Simulation summary

formula & symmetry & method & remark & result \\
\hline
Ba$_2$SrWO$_6$ & #225 & hybrid DFT (HSE06) & - & theoretical smallest valence-to-conduction band separation at the same k-point 4.29 eV \\
Sr$_2$NiPoO$_6$ & #225 & hybrid DFT (HSE06) & - & theoretical smallest valence-to-conduction band separation at the same k-point 1.14 eV; crystallographic density D$_x$ 6.78 g/cm3 \\
Rb$_2$BaS$_2$ & #164 & DFT (r2SCAN) & - & ΔE$_f$ -1.6 eV/atom \\
NiFeO(AsO$_4$) & #2 & r2SCAN+U & - & maximum local magnetic moment 3.97 μ_B; magnetization 0.40 T; lowest energy among non-FM spin configurations, referenced to FM -31 meV per magnetic atom \\
half-Heusler LaAuPb & - & DFT (r2SCAN) & - & mean atomic volume 29 Å³ per atom \\
CsEuF3 & Pnma & DFT (r2SCAN) & the magnetic order is undecided & maximum local magnetic moment 6.73 μ_B; magnetization 0.76 T; spin polarization ratio at the Fermi energy (absolute value) 97 %; lowest energy among non-FM spin configurations, referenced to FM 1 meV per magnetic atom \\
Be$_3$Ti$_7$N$_9$ & #156 & DFT (r2SCAN) & - & mean atomic volume 9 Å³ per atom \\
VOsB$_8$ & #18 & DFT (PBE) & - & mean atomic volume 8 Å³ per atom \\
SrCuPt$_2$O$_6$ & #65 & DFT (r2SCAN) & - & ΔE$_f$ -1.2 eV/atom \\
ScNiAl2 & Cmcm & DFT (r2SCAN) & - & crystallographic density D$_x$ 4.15 g/cm3; energy above the convex hull of competing phases -53 meV/atom; E$_{coh}$ 4.65 eV/atom; N(E$_F$) 0.40 per eV per atom \\
NaTiCl$_3$ & #70 & r2SCAN+U+rVV10 & - & mean atomic volume 24 Å³ per atom \\
La$_4$PtO$_5$ & #164 & DFT (PBE) & - & mean atomic volume 18 Å³ per atom \\
Mn2Fe2NiZn & P4/nmm & DFT (r2SCAN) & - & maximum local magnetic moment 3.60 μ_B; magnetization 0.00 T; spin polarization ratio at the Fermi energy (absolute value) 0.0 %; lowest energy among non-FM spin configurations, referenced to FM -111.7 meV per magnetic atom \\
Ca7Zr3Sb2O18 & P21/c & hybrid DFT (HSE06) & - & theoretical smallest valence-to-conduction band separation at the same k-point 5.64 eV \\
LuMnGa & #38 & DFT (r2SCAN) & - & maximum local magnetic moment 3.90 μ_B; magnetization 0.00 T; spin polarization ratio at the Fermi energy (absolute value) 0.0 %; lowest energy among non-FM spin configurations, referenced to FM -135 meV per magnetic atom \\
Y$_2$Au$_5$In & #166 & DFT (r2SCAN) & - & B$_0$ 106 GPa \\